First-principles data

r²SCAN+rVV10 predicts that a C atom (bonded to 3 H and C; one of 6 alike) of intact adsorbed In(acac)3 on hydroxylated alpha-phase Al2O3 (0001) with 15.3 × 10¹⁴ bridging OH groups per cm² (adsorbed at a surface density of 0.73 × 10¹⁴ per cm²) has a d_min(C–H) of 1.09 Å, a max. C-H bond distance of 1.10 Å, a C–C bond length of 1.50 Å and a z coordinate relative to the highest non-hydrogen atom of the slab without adsorbate of 3.3 Å.
r²SCAN+rVV10 predicts that a C atom (bonded to 3 H and N; one of 8 alike) of intact adsorbed Zr(NMe2)4 on fluorinated (-111) facet of m-HfO2 (θ_F = 18.3 nm⁻²) (adsorbed at a surface density of 0.76 × 10¹⁴ per cm²) (remark: the surface is metastable, as it has a lower form; a bond of the surface opens) has a d_min(C–H) of 1.09 Å, a max. C-H bond distance of 1.10 Å, a bond length d(C-N) of 1.46 Å and a z coordinate relative to the highest non-hydrogen atom of the slab without adsorbate of 4.5 Å.